Calculated properties

| formula | symmetry | system | functional | remark | result |
|---|---|---|---|---|---|
| the reaction Ru(cymene)* + O* → Ru* + cyclo[C(CH(CH3)2)CH(O)CHC(CH3)CHCH]* on Ru(0001) | - | cymene: p-cymene | RPBE//rev-vdW-DF2 | the saddle is only one stage's, and another may be higher; DFT didn't follow the whole path | activation energy Ea (reference: reactants adsorbed separately) 2.89 eV |
| β-Ga₂O₃ | C2/m | Oᵢ defect, charge state -2 | DFT (r2SCAN) | - | Bader partial charge q on one oxygen atom lying 0.0 Å from the defect center -1.34 e; Bader partial charge q on one gallium atom lying 2.0 Å from the defect center 1.93 e; average Bader charge of 3 Ga atoms 2.1 Å from the defect center 1.95 e; average Bader charge of 3 O atoms 2.4 Å from the defect center -1.29 e; average Bader charge of 2 O atoms 2.7 Å from the defect center -1.31 e; average Bader charge of 2 O atoms 2.8 Å from the defect center -1.30 e |
| alpha-quartz SiO2 | P3221 | C on Si's site next to interstitial K, charge +1, atom: C with 4 O at 1.36 to 1.43 Å and 1 K at 2.95 Å, part of the defect | DFT (r2SCAN) | - | QTAIM atomic charge of C in the ground state 2.31 e |
| gaseous NF | - | name: nitrogen monofluoride | ωB97M-V//ωB97X-D3(BJ) | - | energy of the relaxed cation relative to the cation at the neutral geometry -0.51 eV |